First-principles data

crystal	case	theory	remark	binding energy offset of the ruthenium 3d5/2 photoemission peak from the substrate's own peak [eV]
bare (110) face of RuAl	surface Ru atom (bonded to 6 Al and 4 Ru, and to N and O of the adsorbate; level with the adsorbate-free surface's top heavy atom) beside reacted NO (split into N (on Al and Ru) and O (on Al and Ru)), 1.00 nm⁻² coverage	PBEsol ΔSCF on r²SCAN+rVV10 geometries	its lab check passed, but had no case like this; other products may be lower	0.69